DFT results

| compound | space group | system | functional | remark | result |
|---|---|---|---|---|---|
| CaAu2GaGe | P4/nmm | neutral Au-on-Ge antisite, 30-atom cell, from the pure elements | r2SCAN | - | formation energy 0.39 eV |
| HfNb2Se6 | C2/m | - | r²SCAN+SOC | - | density of states within about 0.2 eV of the Fermi level 0.535 states/eV per atom |
| trigonal Rb2KAt3 (11-20) surface | P-3m1 | 10.4 Å film | r2SCAN | - | theoretical band gap 3.42 eV |
| triclinic MnVP2O8F2 | P-1 | - | HSE06 | - | theoretical widest gap near the Fermi level 2.517 eV; theoretical gap between filled and empty levels 2.517 eV; largest spin moment on one atom 3.486 μB |
| monoclinic TiMo6Al | C2/m | neutral Mo-site vacancy (next to 3 Al, 10 Mo and 1 Ti), 24-atom cell, from the pure elements | PBEsol | - | formation energy 3.06 eV |
| orthorhombic MgZn2S2Se | Imm2 | - | GW (G₀W₀@r²SCAN) | - | theoretical widest gap near the Fermi level 3.542 eV; theoretical gap between filled and empty levels 3.542 eV |
| tetragonal Ta8Pt (100) surface | I4/mmm | 4.8 Å film | HSE06 | doubtful: it includes the strain energy of another functional's geometry | surface energy 3.32 J/m² |
| trigonal HgGeSe | P3m1 | Zn dopant on a Hg site, 1 in 9 | optB88-vdW | doubtful: it includes the strain energy of another functional's geometry | substitution energy 0.37 eV |
| rhombohedral In6GaN2As5 | R3m | - | WC | - | density of states within about 0.4 eV of the Fermi level 0.113 states/eV per atom |
| rhombohedral K2PbCr2O8 | R-3m | neutral antisite Pb on the Cr sublattice, 26-atom cell | r²SCAN+rVV10 | - | net spin moment of the cell 2 μB; largest spin moment on one atom 0.453 μB |
| VPO5 | P4/nmm | sheet, 1 layer | r2SCAN | - | ionization potential 8.01 eV |
| tetragonal Rh8Co (001) surface | I4/mmm | 3.7 Å film | HSE06 | not the ground state; doubtful: it includes the strain energy of another functional's geometry | surface energy 2.05 J/m² |
| scheelite-type BaMoO4 | I41/a | Co substituting for Mo, 1 in 4 | DSH | - | net spin moment of the cell 3 μB |
| orthorhombic Ti4VMo | Amm2 | - | HISS | - | theoretical band gap 0.00 eV |
| GdAlO3 perovskite (100) surface | - | 5.3 Å film | HSE06 | - | largest spin moment on one atom 6.924 μB |
| trigonal Mg2CdZn5O8 | P3m1 | neutral Zn-site vacancy (site 2 of 5), 64-atom cell | DD-RSH-CAM | - | theoretical gap between filled and empty levels 1.554 eV; net spin moment of the cell 2 μB; largest spin moment on one atom 0.647 μB |
| trigonal MoN | P3m1 | B dopant on a N site, 1 in 18 | r2SCAN | - | lattice constant a 2.869 Å; lattice constant c 2.839 Å; mean distance from the doped site to its 6 nearest neighbours 2.198 Å; change in volume per atom 0.429 % |
| tetragonal Fe3B2 | P4/mbm | Co dopant on a Fe site (4-fold site), 1 in 24 | PET-OMat-S (machine-learned potential) | - | substitution energy 0.02 eV |
| MgZrPtAg | F-43m | (110) surface, 7.0 Å film | LDA | - | work function 3.86 eV |
| Ag2In3Sn2 | C2/m | (110) surface, 8.4 Å film | r2SCAN | doubtful: the cells may differ in a second way, such as a distortion that only some of them made, so their differences needn't come from the stated change | surface energy 0.35 J/m² |
| monoclinic Sc6SeS5 (010) surface | C2/m | 11.0 Å film | PBEsol | - | density of states within about 0.2 eV of the Fermi level 0.421 states/eV per atom |
| trigonal Sr2CaAg3 | P-3m1 | - | PET-OMAD-S (machine-learned potential) | - | volume 27.0 Å³ per atom |
| Cu2BSe3 | Cmc21 | - | r2SCAN | - | density of states within about 0.4 eV of the Fermi level 0.532 states/eV per atom |
| monoclinic MgZnGe3O8 | Cm | - | HSE06 | - | theoretical widest gap near the Fermi level 4.814 eV; theoretical gap between filled and empty levels 4.814 eV |
| trigonal Nb4Mo5 | P-3m1 | - | r2SCAN | - | lattice constant a 4.530 Å; lattice constant c 8.393 Å |
| tetragonal Ag5Al3 | I4mm | Li dopant on an Ag site (site 2 of 4), 10% Li | HISS | - | density of states within about 0.4 eV of the Fermi level 0.187 states/eV per atom |
| monoclinic AuCu3Al2 | C2/c | Hg dopant on an Au site, 1 in 8 | HSE06 | - | density of states within about 0.4 eV of the Fermi level 0.195 states/eV per atom |
| tetragonal Sc4CS3 (100) surface | I4/mmm | 10.1 Å film | r2SCAN | - | mean distance to the nearest neighbour 2.369 Å; distance between the film's outermost nuclei 8.019 Å; shortest distance between two atoms 2.167 Å |
| trigonal Cd2HgSSe2 (11-20) surface | P3m1 | 4.3 Å film | TASK | - | electron affinity 3.21 eV |
| tetragonal Pt2AuCu5 | I4/mmm | - | EAM (force field) | - | shear modulus (Hill average) 38.33 GPa; Young's modulus (Hill average) 105.7 GPa; elastic constant C11 222.4 GPa; elastic constant C12 90.87 GPa; elastic constant C13 132.7 GPa; elastic constant C33 155.5 GPa |
| Fe2Ge | I4/mmm | (100) surface, 7.6 Å film | PBEsol | - | surface energy 1.93 J/m² |
| tetragonal FeIr2Ni (100) surface | I-4m2 | 7.3 Å film | HSE06 | doubtful | work function 4.59 eV |